crystal	space group	case	theory	remark	result
(100) Fe4GaZn surface	C2/m, No. 12	14.0 Å thick	WC	-	electronic density of states near the Fermi level (within about 0.2 eV) 0.612 states/eV per atom; spin polarization P close to the Fermi level -18.35 %; max. atomic spin moment ms 2.744 μ_B
Y2ZrP3	I4/mmm	(100) surface, 3.9 Å film	HSEsol+SOC	doubtful: it includes the strain energy of another functional's geometry	surface energy γ 1.47 J m⁻²
CNbSnTi	P-6m2, No. 187	neutral V_{C} defect, periodic cell with 32 atoms	DFT-PBEsol	-	electronic density of states near the Fermi level (within about 0.4 eV) 0.590 states/eV per atom
Al3Ca3Ge2Zn	P31m, No. 157	As_{Ge} defect, 1/6 substitution	HSE12s	-	electronic density of states near the Fermi level (within about 0.4 eV) 0.283 states/eV per atom
Br2H6SSe	R3m, No. 160	-	rev-vdW-DF2	doubtful: it relaxed to a cell whose proportions differ from the given one's by over 8%	elastic stiffness coefficient c33 13.89 GPa; elastic stiffness coefficient c44 11.04 GPa; ω_max(Γ) of the simulation cell 2131 1/cm; mixing enthalpy with respect to R3m H3SBr and R3m H3SeBr 0.951 meV/atom; νH 0.281
(110) La2O surface	P4/mmm, No. 123	7.7 Å thick	DFT-HSE06	doubtful: it includes the strain energy of another functional's geometry	surface energy γ 0.62 J m⁻²
C7Hf6Nb	R-3m, No. 166	neutral V_{Hf} defect (site 3 of 3), 42-atom simulation cell, with respect to the elemental phases	DFT-HSE06	doubtful: it includes the strain energy of another functional's geometry	formation enthalpy 10.99 eV
ReS4W	-	ultrathin sheet	DFT-PBEsol	-	vacuum work function 5.50 eV
TaW6	R-3, No. 148	-	OFR2	doubtful: it includes the strain energy of another functional's geometry	E_form -0.05 eV atom⁻¹
L12 Ir3Nb	-	Ti_{Ir} defect, 1/24 substitution	DFT-PBEsol	-	electronic density of states near the Fermi level (within about 0.4 eV) 0.478 states/eV per atom
(11-20) CGeSi3 surface	R-3m, No. 166	5.4 Å thick	r2SCAN+SOC	-	electronic density of states near the Fermi level (within about 0.2 eV) 0.273 states/eV per atom
Zr5CuSb3	P63/mcm	Hf substituting for Zr (8-fold site), 1 in 20	DFT-PBEsol	-	substitution energy E_sub 0.38 eV